{"formula": "Ag₄GeSe₂S₂", "sg": "No. 113", "xc": "DFT-PBEsol", "volume per atom [Å³ per atom]": 21.0}
{"formula": "Hf₂TiCN₂", "sg": "No. 139", "xc": "DFT-PBE", "computed Eg [eV]": 0.00}
{"formula": "Ga₅Al₃Se₈", "sg": "No. 156", "case": "-1% (0001) biaxial strain", "xc": "PBE+D3(BJ)", "conduction-band effective mass [m₀]": 0.51}
{"formula": "MnFe₄Co₃", "sg": "No. 35", "xc": "MACE-MPA-0 (machine-learned potential)", "E_f [eV per atom]": 0.02}
{"formula": "glaserite-type K₃NaSe₂O₈", "sg": "No. 164", "case": "uniaxial strain ε = -3% along [11̄00]", "xc": "SCAN", "remark": "doubtful", "hole effective mass (harmonic mean over directions) [m₀]": 2.987}
{"formula": "hcp Hf", "sg": "P63/mmc", "case": "+2% uniaxial strain along [11-20], other dimensions held", "xc": "DFT (r2SCAN)", "avg. NN distance rNN [Å]": 3.128, "minimum distance from Hf to its nearest neighbors [Å]": 3.128, "longest center-to-vertex distance in the Hf coordination polyhedron [Å]": 3.257}
{"formula": "T′-La₂PdO₄", "sg": "No. 139", "case": "under 4 GPa pressure", "xc": "r2SCAN+rVV10", "remark": "doubtful", "mean density of states in a window of roughly ±0.2 eV centred on EF [states/eV per atom]": 0.258}
{"formula": "AlB₃N₂P₂", "sg": "No. 160", "case": "under 9 GPa pressure", "xc": "DFT-PBE", "volume per atom [Å³ per atom]": 9.7}
{"formula": "orthorhombic potassium niobate", "xc": "HSE06@PBE", "computed Eg [eV]": 3.81}
{"formula": "vanadium(III) oxyfluoride", "sg": "No. 166", "xc": "DFT-PBEsol", "remark": "doubtful: it includes the strain energy of another functional's geometry", "relative energy vs. the R3̄ polymorph [meV/atom]": 0.28}
{"formula": "Hf₂Sn₂S₃Se₅", "case": "free-standing 2D crystal", "xc": "DFT (LDA)", "remark": "doubtful: it includes the strain energy of another functional's geometry", "E_f [eV per atom]": -0.92}
{"formula": "cubic Laves phase LaNi₂", "case": "+0.5% (110) biaxial strain", "xc": "DFT-PBE", "D_calc [g/cm^3]": 8.452, "avg. NN distance rNN [Å]": 2.751, "minimum distance from La to its nearest neighbors [Å]": 3.047, "longest center-to-vertex distance in the La coordination polyhedron [Å]": 3.201, "out-of-plane strain normal to (110) [%]": -0.539}
{"formula": "SnSTe", "case": "free-standing 2D crystal", "xc": "DFT (r2SCAN)", "mean density of states in a window of roughly ±0.2 eV centred on EF [states/eV per atom]": 0.676}
{"formula": "Sr2H2ClBr", "sg": "P4mm", "case": "+4.5% shear strain between [110] and [001]", "xc": "rev-vdW-DF2", "elastic strain energy [meV/atom]": 3.370, "shear stress [GPa]": 1.171}
{"formula": "GaAl₂P₃", "sg": "No. 156", "xc": "DFT (LDA)", "B0 [GPa]": 89}
{"formula": "In₇P₅As₂", "sg": "No. 160", "xc": "WC", "remark": "doubtful: it includes the strain energy of another functional's geometry", "E_f [eV per atom]": -0.19}